| compound | symmetry | case | method | result |
|---|---|---|---|---|
| RbSbF3Br | P-1 | (010) surface, 13.6 Å film | r2SCAN+D4 | calculated band gap 4.26 eV |
| CuZn₂P₂O₈ | P-1, No. 2 | (001) surface, 12.3 Å thick film | r2SCAN+D3(BJ) | ionization energy 7.58 eV |
| Ba₂LaZrO₆ | C2/m, No. 12 | - | hybrid DFT (HSE06) | density of states within about 0.4 eV of the Fermi level 0.798 states/eV per atom |
| MnIrPt₂ | P4/mmm, No. 123 | silver-on-iridium substitution (Ag_Ir), 1 out of 8 | HISS | density of states within about 0.4 eV of the Fermi level 0.473 states/eV per atom; spin polarisation near the Fermi level 0.77 %; net spin moment of the cell 1.686 μB; largest spin moment on one atom 4.448 μB |